Within r²SCAN+rVV10, CuCo7Ta3Ti (P3m1) (remark: doubtful) is found to have a DOS within ~0.4 eV of E_F of 1.046 states/eV per atom, a spin polarization near E_F of -8.06 % and a largest single-site spin moment (m_max) of 1.613 Bohr magnetons.
CuCrTi3Te8 (R3m) was studied in AM05, where its DOS within ~0.4 eV of E_F equals 0.528 states/eV per atom, its spin polarization near E_F equals 10.10 % and its largest single-site spin moment (m_max) equals 3.012 Bohr magnetons.
Within r2SCAN, Co_Ni (site 2 of 2) in T′-Ni3La4O8 (1 in 6) is found to have a DOS within ~0.4 eV of E_F of 0.146 states/eV per atom, a spin polarization near E_F of -28.20 %, a net spin magnetisation per cell of 6.274 Bohr magnetons and a largest single-site spin moment (m_max) of 2.124 Bohr magnetons.
Within LDA, O_F in ZrFeF6 (Fm-3m) (16.7% O) is found to have a DOS within ~0.4 eV of E_F of 0.152 states/eV per atom, a spin polarization near E_F of -26.44 %, a net spin magnetisation per cell of 4.992 Bohr magnetons and a largest single-site spin moment (m_max) of 3.627 Bohr magnetons.
Ti5Zr2N7 (I4/mmm) was studied in WC, where its DOS within ~0.4 eV of E_F equals 0.408 states/eV per atom.
Within vdW-DF-cx, Ni2MoSi3 (Pmc21) is found to have a DOS within ~0.4 eV of E_F of 0.268 states/eV per atom.
Ga2B3N3As2 (Cm) was studied in WC, where its DOS within ~0.4 eV of E_F equals 0.154 states/eV per atom.
Within SOGGA, HfRh6Al5 (Cmmm) is found to have a DOS within ~0.4 eV of E_F of 0.412 states/eV per atom.
Fe substituting for Ti in Ti2C (I41/amd) (1 in 16) was studied in HSE06, where its DOS within ~0.4 eV of E_F equals 0.358 states/eV per atom, its spin polarization near E_F equals 12.18 %, its net spin magnetisation per cell equals 3.475 Bohr magnetons and its largest single-site spin moment (m_max) equals 3.043 Bohr magnetons.
Within vdW-DF3-opt1, Pb_Ge in Ru2HfGe (Fm-3m) (1 in 8) is found to have a DOS within ~0.4 eV of E_F of 0.212 states/eV per atom.
Within HSE06, O_C (next to 6 Nb) in Nb5TiC2N4 (P1) (1 in 8) is found to have a DOS within ~0.4 eV of E_F of 0.288 states/eV per atom.
Ir4La2SbAs3 (P-4m2) was studied in HSE06, where its DOS within ~0.4 eV of E_F equals 0.355 states/eV per atom.
Au_Zn in Al3ZnSc3Si2 (P-62m) (25% Au) was studied in PBEsol, where its DOS within ~0.4 eV of E_F equals 0.509 states/eV per atom.
Within r²SCAN+SOC, rhombohedral CuLaO3 is found to have a DOS within ~0.4 eV of E_F of 0.238 states/eV per atom.
Within optB88-vdW, S substituting for O in SrAgO2 (P4/mmm) (1 in 16) is found to have a DOS within ~0.4 eV of E_F of 0.184 states/eV per atom.
Neutral V_As (site 2 of 2) in HfSc2Ca3As6 (C2/m) (36-atom cell) was studied in r²SCAN+rVV10, where its DOS within ~0.4 eV of E_F equals 0.285 states/eV per atom.
Within HSE06, neutral V_Pt (site 1 of 4) in Pt4SSe5Te2 (P1) (24-atom cell) is found to have a DOS within ~0.4 eV of E_F of 0.159 states/eV per atom.
Within PBEsol, neutral H_i in V2HfSr3O9 (P-3m1) (30-atom cell) is found to have a DOS within ~0.4 eV of E_F of 0.258 states/eV per atom, a spin polarization near E_F of 39.43 %, a net spin magnetisation per cell of 2.594 Bohr magnetons and a largest single-site spin moment (m_max) of 0.642 Bohr magnetons.
Si_In in alpha′-InAg3 (1 in 8) was studied in HSE03 (remark: doubtful), where its DOS within ~0.4 eV of E_F equals 0.299 states/eV per atom.
Within r2SCAN, Cd_Al (site 3 of 3) in Al5Ni4Ru (P4/mmm) (1 in 20) is found to have a DOS within ~0.4 eV of E_F of 0.446 states/eV per atom.
Ni4MoTiSi9 (Cm) was studied in HSE06, where its DOS within ~0.4 eV of E_F equals 0.292 states/eV per atom.
A neutral N interstitial in NbWGeSi3 (P4mm) (24-atom cell) was studied in HSE06, where its DOS within ~0.4 eV of E_F equals 0.257 states/eV per atom.
Within optPBE-vdW, RuNiCaGe2 (I-4m2) is found to have a DOS within ~0.4 eV of E_F of 0.447 states/eV per atom.
Neutral Al_Mg (site 2 of 2) in AlAg12Mg3 (P4/mmm) (32-atom cell) was studied in PBEsol, where its DOS within ~0.4 eV of E_F equals 0.306 states/eV per atom.
Within PBEsol, NiSiGe (P4/mmm) is found to have a DOS within ~0.4 eV of E_F of 0.320 states/eV per atom.
Within r2SCAN, Pb_Pt in In2Pt (Fm-3m) (1 in 8) is found to have a DOS within ~0.4 eV of E_F of 0.353 states/eV per atom.
Within PBEsol, neutral B_i in InNiCoSb (Pmma) (32-atom cell) is found to have a DOS within ~0.4 eV of E_F of 0.651 states/eV per atom, a spin polarization near E_F of -16.66 % and a largest single-site spin moment (m_max) of 0.891 Bohr magnetons.
Neutral H_i in ZnHf4N2 (P21/m) (28-atom cell) was studied in HSE06, where its DOS within ~0.4 eV of E_F equals 0.238 states/eV per atom.
A neutral B interstitial in Ti3MoSi4 (Cmc21) (32-atom cell) was studied in HSE06, where its DOS within ~0.4 eV of E_F equals 0.427 states/eV per atom.
Within HSE06, Au12CuIn3 (P4/mmm) is found to have a DOS within ~0.4 eV of E_F of 0.268 states/eV per atom.
Within PBEsol, neutral V_Nb (site 3 of 3) in Nb5ZrN6 (P-6m2) (48-atom cell) is found to have a DOS within ~0.4 eV of E_F of 0.292 states/eV per atom.
Within r2SCAN, Cu3Hf5 (P4/mmm) is found to have a DOS within ~0.4 eV of E_F of 0.755 states/eV per atom.